Computed values

cadmium-doped wurtzite ZnO (25% of cation sites), (0001) thin film, in-plane biaxial strain -3%, one Zn₃₆Cd₁₂O₄₈ quasirandom supercell, homogeneous ferroelectric switching along the path through the planar h-BN-like configuration
functional: r2SCAN+rVV10
average anion displacement relative to the cations: 1.481 Å
effective anion charge averaged over the switching path: -1.94 e

Hf₂Si₂O₅N₂ (amorphous), cell size: 110 atoms, number of cells: 5
functional: PBE0-D3(BJ) on r2SCAN+rVV10 geometries
remark: a learned potential made the glass
calculated median E_g(Γ), incl. tail states: 5.04 eV

4-layer stack of WSi2N4 in AbBcBbA CaAbAaC AbBcBbA BcCaCcB stacking, stacking listed bottom to top, anions in uppercase
functional: HSE06 on r2SCAN+rVV10 geometries
remark: not checked against measurements
proportion of the conduction-band-edge state localised in layer 1 from the bottom: 0.00 %
proportion of the conduction-band-edge state localised in layer 2 from the bottom: 0.00 %
proportion of the conduction-band-edge state localised in layer 3 from the bottom: 0.00 %
proportion of the conduction-band-edge state localised in layer 4 from the bottom: 100 %

gaseous NbF5(NHMe2), name: (dimethylamine)pentafluoroniobium
functional: binary-encounter-Bethe (BEB) theory on G0W0 levels//ωB97X-D3(BJ)
remark: not checked against measurements
Maxwellian EII rate coefficient at kT_e = 2 eV: 8.2e-17 m³/s
Maxwellian EII rate coefficient at kT_e = 3 eV: 1.2e-15 m³/s
Maxwellian EII rate coefficient at kT_e = 5 eV: 1.2e-14 m³/s
Maxwellian EII rate coefficient at kT_e = 10 eV: 8.5e-14 m³/s

N,F-codoped polar orthorhombic Hf₀.₅Zr₀.₅O₂ (Pca2_1) with N on 3.12% and F on 3.12% of the anion sites, no applied stress, random alloy modelled by one Hf₁₆Zr₁₆O₆₀N₂F₂ SQS, single-domain, axis convention: 1 the longest axis, 3 parallel to P on the fluorite-referenced branch
functional: PBEsol
remark: not checked against measurements
d33: -1.4 pm/V
d31: -2.5 pm/V
d32: -2.3 pm/V
d15: -2.8 pm/V
d24: 7.8 pm/V
d33,f of a substrate-clamped film along the c axis: -2.92 pm/V

4H-SiC (P63mc), Ga on Si's site next to interstitial C, in its lowest form at each charge
functional: HSE06
remark: not checked against measurements
(0/1−) defect level above the top of the valence band: 2.02 eV
pressure coefficient of the energy separation from the VBM up to the (0/-1) level: 1 meV/GPa
pressure derivative of the (0/-1) level depth below the conduction-band minimum: 1 meV/GPa

amorphous multicomponent oxide with In, Ga and Zn cations in a mole ratio of 3:2:1, O atom (bonded to 2 Ga and 1 Zn; 2.56 Å from the defect) at interstitial H (charge -1; as a hydroxyl; nearest metals Zn at 2.4 Å, Ga at 2.4 Å, Ga at 2.5 Å, Ga at 2.7 Å and In at 2.9 Å)
functional: r2SCAN
remark: such values missed their lab check; a learned potential made the glass; metals trap two of the electrons, and in HSE06 such forms are almost never as stable as charge +1; includes a lasting rearrangement of the glass
¹⁷O NMR quadrupolar coupling parameter C_Q: 5.80 MHz
electric-field-gradient (EFG) asymmetry η: 0.42

W at an Al site of the [1-10] Σ3 (112) symmetric tilt grain boundary in ordered L1_2 Al₃Sc, Al substitutional site, 3.4 Å off the boundary plane, 1 solute/1.64 nm²
functional: r2SCAN
remark: not checked against measurements
bulk-to-segregation-site energy difference for the solute, substitutional in bulk Al₃Sc as reference (negative = exothermic segregation): 0.08 eV

the reaction Ni(CH3CH(CH2)CH3)Cl* + H* → NiCl* + CH3CH(CH3)CH3* on Al-terminated NiAl(100)
functional: optB88-vdW//rev-vdW-DF2
remark: the same calculation in rev-vdW-DF2 missed its lab check
energy barrier measured from the isolated adsorbed reactants: 1.08 eV

Li solute atom at a CSL interface of Cu(111) and Ru(0001), one impurity atom per 0.72 nm², near-coincidence match of 13:12 surface cells, in-plane rotation 16.1°, misfit accommodated by straining the ruthenium -2.7% and -2.7%
functional: r2SCAN
remark: this method missed its lab check; an idealized interface, with no sites tried inside the Ru; the conductor would break within itself first
ΔW_sep per solute atom (Rice-Wang), solute on the Ru fracture surface, negative for embrittlement: -0.91 eV
solute-induced change in work of separation, with the solute on the Ru side after fracture: -0.20 J/m2

product complex of the gas-phase protolysis Al(N(CH₃)₂)3 + CH₃SH → Al(N(CH₃)₂)2(CH₃S) + HN(CH₃)₂, spin-zero state
functional: PBE0-D3(BJ)//ωB97X-D3(BJ)
remark: not checked against measurements
ΔH_298 with respect to the isolated reactants: -139.7 kJ/mol

amorphous Ga-Zn oxide (Ga:Zn = 5:1), O atom (bonded to 3 Ga; 3.11 Å from the defect) at an O vacancy holding two H (charge 0; as two H on metals; the missing O was bonded to 2 Ga and 1 Zn; nearest metals Ga at 1.7 Å, Ga at 1.9 Å, Zn at 2.0 Å, Ga at 3.0 Å and Ga at 3.2 Å)
functional: LAK on r2SCAN geometries
remark: such values missed their lab check; a learned potential made the glass
¹⁷O NMR quadrupolar coupling parameter C_Q: 4.02 MHz

ZB indium monophosphide, sodium at an interstitial site, 1×10²⁰ cm⁻³ of defects in the +1 charge state, neglecting phonon-carrier scattering
functional: HSE06 (partly with r2SCAN force constants) + T-matrix and Boltzmann transport
remark: the same calculation in r2SCAN missed its lab check on dopants that give free carriers; the defect's scattering is probably a little low
phonon thermal conductivity k_ph at 300 K for a Casimir length of 20 nm: 3.78 W m-1 K-1
phonon thermal conductivity k_ph at 300 K for a Casimir length of 100 nm: 8.95 W m-1 K-1
phonon thermal conductivity k_ph at 300 K for a Casimir length of 1000 nm: 21.2 W m-1 K-1

amorphous indium zinc oxide with an atomic In:Zn ratio of 1:3, O atom (bonded to 2 In and 2 Zn at 1.99 to 2.21 Å), defect-free, melt-quenched sample 6
functional: HSE06 on r2SCAN geometries
remark: such values missed their lab check; a learned potential made the glass
¹⁷O NMR quadrupolar coupling parameter C_Q: 3.69 MHz

a free-standing (111) film of 6 cation layers cut from monoclinic (P21/c) HfO2, bare, doped with 1 Al for Hf and 1 interstitial H per 49 Å² cell, dopants in the second cation layer
functional: LDA on r2SCAN+rVV10 geometries
remark: the same calculation in r2SCAN+rVV10 missed its lab check
segregation energy relative to the film center (negative = favorable): -0.255 eV per Al

InN (P63mc) at a doping level of 2.0×10²¹ cm⁻³ (6.25% substitution of In by Ge), periodically repeated neutral dopants, lattice constants fixed at the undoped r2SCAN values, no SOC
functional: r2SCAN
remark: the same calculation in HSE06 missed its lab check
c-axis optical effective mass of the undoped host at the same electron density in the rigid-band approximation: 0.549 m_e
optical effective mass perpendicular to the c axis (undoped host, rigid bands, same electron concentration): 0.590 m_e